Simulation summary

Cu (Fm-3m, cubic), Zr_Cu–Cl_Cu defect pair, 2.56 Å pair in a 108-site cell, parent sites 2.53 Å apart, 2 host atoms common to both first shells by PBEsol on rescaled r2SCAN geometries (remark: the same calculation in r2SCAN missed its lab check on indium's pairs in Cu and Ag) => binding energy Eb (positive values indicate an attractive interaction) 0.336 eV
NiSi (Pnma, orthorhombic), C-O pair (both atoms off-center substitutionals on Ni sites), MnP-type, 96 sites, relaxed pair distance 2.78 Å, unrelaxed site spacing 2.65 Å, sharing no host nearest neighbours, C neighbours 4 Si + 1 Ni, O neighbours 3 Si by PBEsol on rescaled r2SCAN geometries (remark: not checked against measurements; may include binding to the vacancies beside the guests; the interaction reaches far, so further shells and periodic images may matter) => binding energy Eb (positive values indicate an attractive interaction) 0.699 eV
Al (Fm-3m, cubic), Mn_Al–Ti_Al defect pair, 108-site supercell, pair separation 2.89 Å, ideal site separation 2.82 Å, 4 common host neighbors, antiparallel spins by r²SCAN (remark: this method missed its lab check on indium's pairs in Cu and Ag) => binding energy Eb (positive values indicate an attractive interaction) -0.098 eV
Mo (Im-3m, cubic), pair of carbon and oxygen interstitials, periodic simulation cell of 108 sites by RPBE on rescaled r2SCAN geometries (remark: not checked against measurements; the interaction reaches far, so further shells and periodic images may matter) => Eb of the most stable configuration found (Eb > 0 for attraction) 0.428 eV
NiAl (Pm-3m, cubic), Mn_Al–O_Ni pair with O off-center, CsCl-type lattice, 108-site supercell, 3.24 Å apart on sites 2.48 Å apart, with 1 host neighbour(s) in common, O next to 4 Al and 1 Ni by r²SCAN (remark: not checked against measurements; may include binding to the vacancy beside O) => binding energy Eb (positive values indicate an attractive interaction) 0.025 eV
RuAl (Pm-3m), Cu-O pair (Cu on Ru's site and interstitial O), CsCl type structure, 108-site supercell, 3.72 Å apart, sharing 1 host neighbour, O beside 2 Al and 4 Ru by r²SCAN (remark: not checked against measurements; the interaction reaches far, so further shells and periodic images may matter) => binding energy Eb (positive values indicate an attractive interaction) -0.151 eV
individual F atom on a defect-free, free-standing trigonal prismatic (1H) MoS2 monolayer by HSE06-D3(BJ) on r2SCAN+rVV10 geometries (remark: barely checked against measurements) => atomic binding energy at the strongest binding site (free-atom reference, exothermic positive) 1.13 eV, deepest-site energy with respect to half a F2 molecule -0.37 eV
single Zr atom on freestanding pristine monolayer GaSe by RPBE on r2SCAN+rVV10 geometries (remark: the same calculation in r2SCAN+rVV10 missed its lab check; may not be converged; the atom pulls one of the sheet's from its place) => E_bind at the most favourable binding site, free-atom reference, positive when bound 4.75 eV, ETS (through-sheet penetration, free atom = 0) -2.09 eV
Co (Fm-3m, cubic), Mn_Co-N_i pair, 3.07 Å pair in a 108-site cell, 3 host atoms common to both first shells, N–Co coordination number 6 by RPBE on rescaled r2SCAN geometries (remark: not checked against measurements) => binding energy Eb (positive values indicate an attractive interaction) 0.038 eV